First-principles data

Formula  Symmetry  Case  expt.  Theory  Result
SnGeSi14  P-4m2  -  -  PBE  lattice constant a 7.865 Å; lattice constant c 5.546 Å; density 2.829 g/cm³; mean distance to the nearest neighbour 2.389 Å
GeBi4Te7  P-3m1  +1% biaxial strain in the (0001) plane  unstrained GeBi4Te7 (hexagonal, P-3m1): a = 4.352, c = 23.925 Å, density 7.61 g/cm³  rev-vdW-DF2  lattice constant a 4.433 Å; lattice constant c 23.72 Å; density 7.411 g/cm³; mean distance to the nearest neighbour 3.093 Å; shortest distance from Bi to its first shell of neighbours 3.091 Å; longest distance from Bi to its first shell of neighbours 3.284 Å
cobalt nickel silicide CoNi3Si8  R-3m  -2% uniaxial deformation along [100]  -  LDA  lattice constant a 3.722 Å; lattice constant c 37.06 Å; density 5.079 g/cm³; mean distance to the nearest neighbour 2.278 Å; shortest distance from Si to its first shell of neighbours 2.254 Å; longest distance from Si to its first shell of neighbours 2.656 Å
t-Te  -  -  a = 4.45, c = 5.95 Å (hexagonal, helical chains, 295 K), density 6.25 g/cm³ (metallic, 293 K)  PBE+D3(BJ)  lattice constant a 4.315 Å; lattice constant c 5.967 Å; density 6.606 g/cm³; mean distance to the nearest neighbour 2.916 Å; shortest distance from Te to another atom 2.916 Å
molybdenum rhenium sulfide Mo3ReS8  Pmm2  -1.6% equibiaxial strain in (010)  -  r2SCAN+D3(BJ)  lattice constant a 3.112 Å; lattice constant b 12.38 Å; lattice constant c 5.413 Å; density 5.814 g/cm³; mean distance to the nearest neighbour 2.384 Å; shortest distance from Re to its first shell of neighbours 2.361 Å
alpha-Si3N4  P31c  -0.8% uniaxial strain along [0001]  unstrained Si3N4 (α, P31c): a = 7.759, c = 5.613 Å, density 3.2 g/cm³ (ceramic, hot pressed)  PBEsol  lattice constant a 7.788 Å; lattice constant c 5.590 Å; density 3.173 g/cm³; mean distance to the nearest neighbour 1.729 Å; shortest distance from N to its first shell of neighbours 1.722 Å; longest distance from N to its first shell of neighbours 1.749 Å
Mn3TeO6  R-3  -  a = 8.875, c = 10.68 Å (Mg3TeO6 type, X-ray diffraction), density 5.19 g/cm³ (Mg3TeO6 type, pycnometry)  PBEsol  lattice constant a 8.824 Å; lattice constant c 10.69 Å; density 5.366 g/cm³; mean distance to the nearest neighbour 1.994 Å; shortest distance from O to its first shell of neighbours 1.958 Å; longest distance from O to its first shell of neighbours 2.384 Å
barium nickel fluoride Ba4Ni3F14  P-62m  -  -  PBE+U  lattice constant a 7.063 Å; lattice constant c 7.623 Å